Simulation summary

Q: What does r²SCAN+D3 give for AgBiP2S6 (P-1)?
A: The formation energy per atom is -0.35 eV/atom.